Simulation summary

SCC-DFTB (tight binding) run on orthorhombic AgSi4 (space group #69), (100) facet, 7.4 Å thick finished: surface energy per unit area = 0.40 J m⁻²
DFT (PBE) run on vacancy-ordered double perovskite cesium hexaiodostannate(IV), (111) facet, 7.0 Å thick finished: surface energy per unit area = 0.04 J m⁻²
PW91 run on Fe2P-type Pt2Ge (space group P-62m), (10-10) surface, 11.9 Å film (remark: doubtful: it includes the strain energy of another functional's geometry) finished: surface energy per unit area = 1.20 J m⁻²
PET-OMat-S (machine-learned potential) run on cubic NiCuAl (space group #216), (110) facet, 7.9 Å thick finished: surface energy per unit area = 1.26 J m⁻²
DFT (PBEsol) run on cubic zirconium monocarbide, (110) facet, 11.6 Å thick finished: surface energy per unit area = 3.53 J m⁻²; vs measured: ZrC (Fm-3m): mean surface energy = 0.9 J/m²
PET-OMat-S (machine-learned potential) run on hexagonal HfMoN2 (space group #187), (11-20) facet, 5.4 Å thick finished: surface energy per unit area = 1.30 J m⁻²
PET-OMat-S (machine-learned potential) run on Ag3In (space group C2/m), (100) surface, 5.0 Å film finished: surface energy per unit area = 0.58 J m⁻²
MACE-MPA-0 (machine-learned potential) run on tetragonal dizirconium silicide (Zr2Si) (space group #140), (101) facet, 6.2 Å thick finished: surface energy per unit area = 1.85 J m⁻²
DFT (PBEsol) run on hexagonal Mn3Sn (space group #194), (0001) facet, 6.4 Å thick finished: surface energy per unit area = 1.93 J m⁻²
r2SCAN meta-GGA run on orthorhombic silver copper sulfide (AgCuS) (space group #63), (010) facet, 6.7 Å thick finished: surface energy per unit area = 0.41 J m⁻²
vdW-DF-C09 run on orthorhombic calcium fluoride (CaF2) (space group #62), (010) facet, 3.6 Å thick finished: surface energy per unit area = 0.66 J m⁻²; vs measured: CaF2 (fluorite, Fm-3m): surface energy = 0.45 J/m² (controlled cleavage)
DFT (PBEsol) run on HfZrO4 (space group P21), (100) surface, 15.1 Å film finished: surface energy per unit area = 1.71 J m⁻²
SevenNet-0 (machine-learned potential) run on CrB-type nickel monoboride, (001) facet, 10.4 Å thick finished: surface energy per unit area = 1.89 J m⁻²
r2SCAN meta-GGA run on wolframite indium tantalate (space group #13), (001) facet, 7.8 Å thick finished: surface energy per unit area = 1.58 J m⁻²
DFT (PBEsol) run on B2 AlPd (space group Pm-3m), (110) surface, 4.3 Å film finished: surface energy per unit area = 1.43 J m⁻²
MACE-MPA-0 (machine-learned potential) run on B20 iron monosilicide, (001) facet, 8.9 Å thick finished: surface energy per unit area = 2.09 J m⁻²